DFT results

According to r2SCAN, substitutional Ni on the Pt site (site 1 of 2) in Ti6Pt7Al16 (Fm-3m, #225) (1 out of 7) has a mean density of states in a window of roughly ±0.4 eV centred on E_F of 0.319 states/eV per atom.